Calculated properties

With B3LYP-D4/C-PCM with no outer waters, we obtain for aqueous [Cd(H2PO4)2(H2O)4] (octahedral, singlet, ligand bound by 2 phosphoryl O, protonated at phosphoryl O ×4; ligand, in any protonation state: phosphate) a highest harmonic wavenumber of 3826 cm-1. With B3LYP-D4/C-PCM with no outer waters, we obtain for [Pb(C2H7NO)(OH)]+ in aqueous media (distorted trigonal pyramidal, singlet, ligand bound by 1 alcohol OH and 1 amine N, protonated at coordinated alcohol O; ligand, in any protonation state: ethanolamine) a highest harmonic wavenumber of 3788 cm-1.